First-principles data

At the PBEsol+D3(BJ) level, a neutral P vacancy (V_P) (site 1 of 4) in In₅AlP₄Sb₂ (P3m1) (periodic cell with 36 atoms) shows a calculated electronic gap between occupied and empty levels of 0.000 eV.
According to HISS, a (110)-oriented film of intermetallic CaScAu₄ (about 10 Å thick, with palladium in place of the outermost gold) has a calculated E_gap of 0.00 eV.
According to PBEsol, SrB₂PtO₆ (R3̄) has a GH of 46.75 GPa, a Hill-averaged Young's modulus of 124.8 GPa, an elastic modulus C11 of 242.7 GPa and an elastic modulus C12 of 101.7 GPa.
At the AM05 level, the (110) surface plane of intermetallic Pt₃Au (Pmmm) (6.9-Å-thick slab) shows a work function φ of 5.62 eV.
According to r2SCAN, Mg substituting for Ti in TiIr4Zn2Ga (P4/mmm) (1 in 4) has a density of states within about 0.4 eV of the Fermi energy of 0.256 states/eV per atom.
At the v2-sregTM level, the (010) surface plane of ZrNb₂C₃ (zirconium niobium carbide) (Immm) (9.0-Å-thick slab) shows a density of states within about 0.2 eV of the Fermi energy of 0.243 states/eV per atom.
According to r2SCAN, intermetallic Sc₂CuGa₂ (P4/mbm) has a unit cell dimension a of 6.482 Å and a cell parameter along the c axis of 4.223 Å.
At the HSE03 level, the (001) surface plane of intermetallic CoNi (Pnma) (9.9-Å-thick slab) shows a largest atomic spin magnetic moment of 2.295 μB.